Calculations on DyYCu2O2Se2 (P4mm) with r2SCAN yield an electron effective mass of 0.29 m₀. Calculations on Sr2ScRuO6 (C2/m) with r2SCAN yield an electron effective mass of 0.78 m₀. Calculations on BeAl2B28 (P1) with r2SCAN yield an electron effective mass of 0.81 m₀. Calculations on K4MgNp3O12 (Im-3m) with r2SCAN yield an electron effective mass of 2.50 m₀. With r2SCAN, we obtain for YTeF (P4/nmm) an electron effective mass of 0.35 m₀. With r2SCAN+rVV10, we obtain for CsMgAs (P4/nmm) an electron effective mass of 0.45 m₀. With r2SCAN, we obtain for Y2Cu2O2TeSe (P4mm) an electron effective mass of 0.37 m₀. Calculations on LiCuPu2O2Se2 (P-4m2) with r2SCAN yield an electron effective mass of 4.20 m₀. With r2SCAN+rVV10, we obtain for Tl3AgPu2Se6 (C2/m) an electron effective mass of 5.90 m₀. Calculations on (XeF2)(N2O4) (P-1) with r2SCAN+rVV10 yield an electron effective mass of 1.90 m₀. With r2SCAN+U, we obtain for ZnMn2GeO6 (R3) an electron effective mass of 1.90 m₀. Calculations on K2ScSbTe4 (P2/m) with r2SCAN+rVV10 yield an electron effective mass of 0.42 m₀. Calculations on Na3I2Br (I4/mmm) with r2SCAN+rVV10 yield an electron effective mass of 0.31 m₀. Calculations on RbZnRhF6 (Imma) with r2SCAN yield an electron effective mass of 2.90 m₀. Calculations on BaBe(PO4)F (Cc) with r2SCAN yield an electron effective mass of 0.50 m₀. With r2SCAN+rVV10, we obtain for Li3Tl3ZnBr8 (R-3m) an electron effective mass of 0.44 m₀. With r2SCAN+rVV10, we obtain for FrPbAs (R3m) an electron effective mass of 0.56 m₀. Calculations on Au2SeBr3 (P-1) with r2SCAN+rVV10 yield an electron effective mass of 0.53 m₀. Calculations on Na4Ag2BiP (Amm2) with r2SCAN yield an electron effective mass of 0.33 m₀. Calculations on Rb2LiGaBi2 (Ibam) with r2SCAN+rVV10 yield an electron effective mass of 0.71 m₀. With r2SCAN+rVV10, we obtain for TlEuBr3 (Cmcm) an electron effective mass of 0.48 m₀. With r2SCAN+U+rVV10, we obtain for RbNaFe2I8 (P-3) an electron effective mass of 13.00 m₀. With r2SCAN+rVV10, we obtain for Bi2Se2S (Immm) an electron effective mass of 0.11 m₀. With r2SCAN, we obtain for K2PtO2 (Cmc21) an electron effective mass of 3.40 m₀.